DFT results

crystal  space group  system  theory  calculated band-gap energy [eV]
indium monobismuthide  I4/m  -  AM05  0.00
Al₃In₃Se₂S₄  P1  -  GW (G0W0@r2SCAN)  0.79
chalcopyrite CuBSe₂  -  at p = 3 GPa  r2SCAN  1.66
Cs2RbTl3I6  C2/m  -1.2% biaxial strain in the (001) plane  HSE06  3.92
Pt₅SSe₈Te  P3m1  (0001) plane strained biaxially by +2%  HSE06+D3(BJ)  0.00
AgAu  Pmma  -  HSE06  0.00
ScAl₃N₄  R3m  keeping the GaAl₃N₄ lattice  HSE06  4.35
BeZnSi₂P₄  C2  -  HSE06  1.99